Computed values

## Te$_{2}$AsPSe (space group C2/m)
SCAN+rVV10 results
formation enthalpy: 0.06 eV/atom

## Cs$_{5}$AuI$_{4}$ (space group I4/mmm)
hybrid DFT (HSE06) results
calculated E$_{g}$ (direct): 3.393 eV

## BaAlInSe2Te2 (space group Ama2)
DD-RSH-CAM results
calculated bandgap: 3.01 eV

## Ag2B2TeSe3 (space group C2)
hybrid DFT (HSE06) results
crystal density: 6.189 g/cm3
average nearest-neighbour interatomic distance: 2.246 angstrom
a: 10.78 angstrom
lattice parameter b: 5.765 angstrom
lattice constant c: 6.012 angstrom
conventional unit cell angle β: 120.2 deg